First-principles data

At the r2SCAN meta-GGA level, TlAuI₂ (C2/m, No. 12) (ε_[001] = +0.5%, uniaxial) shows a lowest q = 0 optical phonon frequency ν_opt (minus sign if imaginary) of 26.88 cm⁻¹, a mean high-frequency relative permittivity of 5.070 and a static refractive index n(0) averaged over directions of 2.252.

At the HSE12s+SOC level, Co₄PtAl₅ (P4/mmm, No. 123) ([110]–[001] shear strain: +2.25%) shows a computed bandgap energy of 0.0 eV.